When Sr2Sc3InO8 in Cm (+2.25% biaxial strain in the (100) plane) is calculated with vdW-DF3-opt1, the strain energy is 9.765 meV/atom and the average in-plane stress (tensile positive) is 5.562 GPa.
We ran PET-MAD-S 1.6+D3(BJ) (machine-learned potential) on Ba2CN2Br2 in C2/m (-1.5% biaxial strain in the (001) plane, other dimensions held) and found that its strain energy is 3.545 meV/atom and its average in-plane stress (tensile positive) is -1.501 GPa.
We ran AM05 on Ag2HgBr2I2 in P1 (-0.75% biaxial strain in the (010) plane) and found that its strain energy is 0.195 meV/atom and its average in-plane stress (tensile positive) is -0.119 GPa.
We ran DFT-r2SCAN on Li2CdSiSe2STe in Cm (+2.4% biaxial strain in the (001) plane) and found that its strain energy is 4.749 meV/atom and its average in-plane stress (tensile positive) is 1.257 GPa.
We ran SevenNet-0 (machine-learned potential) on YSi2 in P6/mmm (+3.6% uniaxial strain along [1-100], other dimensions held) and found that its strain energy is 6.839 meV/atom and its σ (uniaxial, tension positive) is 3.063 GPa.
When alpha-beryllia (+2% biaxial strain in the (10-10) plane, other dimensions held) is calculated with DFT-PBEsol, the strain energy is 8.518 meV/atom and the average in-plane stress (tensile positive) is 10.02 GPa.
We ran PET-OMAD-S (machine-learned potential) on Na2Pb2S3 in C2/m (+1.5% uniaxial strain along [001], other dimensions held) and found that its strain energy is 0.688 meV/atom and its σ (uniaxial, tension positive) is 0.518 GPa.
We ran MS-PBEl on MgZrN2 in I4_1/amd (-2% biaxial strain in the (001) plane) and found that its strain energy is 13.41 meV/atom and its average in-plane stress (tensile positive) is -9.269 GPa.
We ran optB88-vdW on LiGaSeS in I212121 (+1.5% biaxial strain in the (001) plane) and found that its strain energy is 1.207 meV/atom and its average in-plane stress (tensile positive) is 0.596 GPa.
When Mg4Si3GeN8 in P1 (+2.4% uniaxial strain along [010], other dimensions held) is calculated with DFT-PBEsol, the strain energy is 5.706 meV/atom and the σ (uniaxial, tension positive) is 6.893 GPa.
We ran DFT-r2SCAN on Ag4S3O3 in P1 (+2% biaxial strain in the (100) plane, other dimensions held) and found that its strain energy is 6.205 meV/atom and its average in-plane stress (tensile positive) is 2.842 GPa.
When Cu2ZnSnS4 in I-4 (-1.5% uniaxial strain along [001]) is calculated with vdW-DF-cx, the strain energy is 0.671 meV/atom and the σ (uniaxial, tension positive) is -0.698 GPa.
We ran HSEsol on LaPtSn in P-6m2 (-2.4% biaxial strain in the (11-20) plane) (remark: doubtful) and found that its strain energy is 8.318 meV/atom.
We ran DFT-PBEsol on rock-salt ZnO in Fm-3m (+5.4% shear strain between [110] and [001]) and found that its strain energy is 7.488 meV/atom and its shearing stress (τ) is 4.570 GPa.
We ran r²SCAN+D3(BJ)-ATM on Cu2ZnGeTe4 in I-4 (+2% uniaxial strain along [100], other dimensions held) and found that its strain energy is 2.617 meV/atom and its σ (uniaxial, tension positive) is 1.546 GPa.
We ran WC on RbTcF6 in Fm-3m (+3% biaxial strain in the (110) plane, other dimensions held) and found that its strain energy is 4.330 meV/atom and its average in-plane stress (tensile positive) is 0.771 GPa.
We ran PBEsol+D3(BJ) on tiemannite (mercuric selenide) (-1% uniaxial strain along [111]) and found that its strain energy is 0.495 meV/atom and its σ (uniaxial, tension positive) is -0.535 GPa.
We ran MACE-MPA-0 (machine-learned potential) on GaPO4 in I-4 (+1.5% uniaxial strain along [110], other dimensions held) and found that its strain energy is 0.472 meV/atom and its σ (uniaxial, tension positive) is 0.624 GPa.
When TlScF6 in R-3 (+3.6% uniaxial strain along [0001], other dimensions held) is calculated with DFT-PBEsol, the strain energy is 3.123 meV/atom and the σ (uniaxial, tension positive) is 1.733 GPa.
We ran r²SCAN+D4 on Li2MgZnN2 in R3m (+4.5% shear strain between [11-20] and [1-100]) and found that its strain energy is 5.788 meV/atom and its shearing stress (τ) is 4.210 GPa.
When CaMg3Se4 in Cm (-3.6% uniaxial strain along [010], other dimensions held) is calculated with r²SCAN+D3(BJ), the strain energy is 7.644 meV/atom and the σ (uniaxial, tension positive) is -2.493 GPa.
When double perovskite strontium aluminum tantalate in Fm-3m (+3% biaxial strain in the (110) plane, other dimensions held) is calculated with DFT-r2SCAN, the strain energy is 28.02 meV/atom and the average in-plane stress (tensile positive) is 11.79 GPa.
When HgTe (mercuric telluride) in P3_221 (+2.4% shear strain between [11-20] and [0001]) is calculated with DFT-PBEsol, the strain energy is 0.990 meV/atom and the shearing stress (τ) is 0.443 GPa.
We ran PET-MAD-S 1.6 (machine-learned potential) on MoN in P63/mmc (+1.5% uniaxial strain along [0001]) and found that its strain energy is 3.100 meV/atom and its σ (uniaxial, tension positive) is 6.957 GPa.
When In5Al2P4As3 in R3m (+0.8% biaxial strain in the (0001) plane) is calculated with DFT-r2SCAN, the strain energy is 1.454 meV/atom and the average in-plane stress (tensile positive) is 1.138 GPa.
When SrSiO3 (strontium metasilicate) in Pm-3m (-2.4% uniaxial strain along [110]) is calculated with rigid-ion Morse (force field), the strain energy is 4.531 meV/atom and the σ (uniaxial, tension positive) is -5.947 GPa.
We ran SCAN+rVV10 on Cd2HgZnSe3S in Pmm2 (-2.4% biaxial strain in the (001) plane) (remark: doubtful: the cell isn't fully relaxed) and found that its strain energy is 5.972 meV/atom and its average in-plane stress (tensile positive) is -1.392 GPa.
When ZrRu2Si in Fm-3m (-3% uniaxial strain along [001], other dimensions held) is calculated with PET-MAD-S 1.6 (machine-learned potential), the strain energy is 20.45 meV/atom and the σ (uniaxial, tension positive) is -15.52 GPa.
When SiN2 in Pa-3 (+2.4% biaxial strain in the (001) plane, other dimensions held) is calculated with GFN1-xTB (tight binding), the strain energy is 19.69 meV/atom and the average in-plane stress (tensile positive) is 16.05 GPa.
When ordered Ge0.125Si0.875 in I-42m (+1% biaxial strain in the (001) plane) is calculated with DFT-r2SCAN, the strain energy is 2.229 meV/atom and the average in-plane stress (tensile positive) is 1.758 GPa.
When CoPt4Ni in P4/mmm (+1.5% uniaxial strain along [100]) is calculated with MACE-MPA-0 (machine-learned potential), the strain energy is 2.389 meV/atom and the σ (uniaxial, tension positive) is 3.414 GPa.
We ran SG4 on IrPtSn4 in P4/mmm (-0.8% biaxial strain in the (001) plane) and found that its strain energy is 0.783 meV/atom and its average in-plane stress (tensile positive) is -1.085 GPa.